Calculated properties

Formula	Case	Theory	Remark	Result
amorphous In-Zn-O with In:Zn = 5:1	O atom (bonded to 3 In; 3.85 Å from the defect) at interstitial H (charge +1; as a hydroxyl; nearest metals In at 2.5 Å, In at 2.7 Å, In at 2.8 Å, In at 2.8 Å and In at 2.9 Å)	HSE06 on r²SCAN geometries	such values missed their lab check; a learned potential made the glass	C_Q(¹⁷O) 5.41 MHz
amorphous Si4O5N2	one CO2 molecule, at one cell's bottleneck, in a ring of 6 Si, 1 N and 5 O atoms, centred 1.97 Å from the nearest atom of the undisturbed glass, closest contact C to O 2.43 Å	r²SCAN on r²SCAN+rVV10 geometries	not checked against measurements; a learned potential made the glass; for the intact gas, which may also react with the glass	E$_{TS}$ − E$_{gas}$ for permeation (TS: highest point of the easiest path through the glass, gas: free-gas reference state) 1.81 eV; bottleneck energy of the easiest diffusion path through the glass, relative to the most stable site 1.99 eV